When a thin (110)-oriented layer of AuInSn (~9 Å thick, outermost In replaced by Bi) is calculated with DFT (PBE), the DOS within ~0.2 eV of E_F is 0.540 states/eV per atom.
We ran PBE+D3(BJ) on monoclinic GeSe6Sn2 (C2/m) and found that its lattice parameter along the a axis is 13.65 Å, its lattice parameter b is 3.761 Å, its lattice parameter c is 8.866 Å, its density ρ is 5.900 g/cc, its ⟨d_NN⟩ is 2.647 Å and its β (conventional cell) is 104.3 deg.
When cubic ordered Zn0.25Cd0.75Se (P-43m) is calculated with Stillinger-Weber (force field), the mean atomic volume is 26.4 A^3/atom.
We ran MACE-MPA-0+D3(BJ) (machine-learned potential) on the Hg_In defect (site 2 of 3) in rhombohedral ordered In0.6Al0.4As (R3m) (1-in-12 replacement) and found that its substitution energy is 0.78 eV.